{"formula": "TiMo5Ge2", "sg": "P-4m2", "xc": "r²SCAN", "lattice constant a [Å]": 4.958, "cell length c [Å]": 4.889, "ρ [g/cm³]": 9.299, "average nearest-neighbour interatomic distance [Å]": 2.528}